r²SCAN predicts that BaPtAu3 intermetallic (P6_3/mmc, No. 194) has a compression modulus of 93 GPa. r2SCAN+rVV10 gives BaSrSeS (R3m, No. 160) a compression modulus of 46 GPa. r²SCAN gives HfTiZnGa intermetallic (I-4m2, No. 119) a compression modulus of 119 GPa. r²SCAN predicts that Ca3Y2Sb3O14 (C2/m, No. 12) has a compression modulus of 146 GPa.